r2SCAN+D3(BJ) predicts that CeNF in R3̄m (remark: doubtful) has a conduction-band effective mass of 6.10 m_e.
mBJ gives BaSrZr2O6 in Amm2 (+2% biaxial strain in the (100) plane, other dimensions held) (remark: doubtful: the result may have an error that comes from the set-up or the analysis) a conduction-band effective mass of 0.74 m_e.
DFT-PBEsol gives MoNa₂OCl₅ in I4mm (remark: doubtful) a conduction-band effective mass of 1.53 m_e.
mBJ gives Bi₃AuO₆ in P2/m a conduction-band effective mass of 1.04 m_e.
mTASK gives an ultrathin sheet of ScGeBiTe₄ a conduction-band effective mass of 0.58 m_e.
r2SCAN+rVV10+SOC predicts that C₂H₁₈ZnN₂O₁₂S₂ in P1̄ (under 1 GPa) has a conduction-band effective mass of 0.79 m_e.
GLLB-SC predicts that GaAgS₂ in P3m1 (+3% [112̄0] uniaxial strain) (remark: doubtful: the cells may differ in a second way, such as a distortion that only some of them made, so their differences needn't come from the stated change) has a conduction-band effective mass of 0.47 m_e.
PBEsol+D3 predicts that C₈H₁₄O₄ in P1 (under 1 GPa) (remark: doubtful) has a conduction-band effective mass of 6.29 m_e.
r2SCAN-L gives AuNa₅Cl₄ in C2/m (remark: doubtful) a conduction-band effective mass of 0.59 m_e.
rVV10 gives Mn2GeI6 in C2/m a conduction-band effective mass of 1.40 m_e.
r2SCAN+D3(BJ)-ATM predicts that C₅H₃BrN₂Se₂ in P1 (under 4 GPa) has a conduction-band effective mass of 0.88 m_e.
DFT (LDA) predicts that GaAl4N5 in Imm2 (remark: doubtful) has a conduction-band effective mass of 0.37 m_e.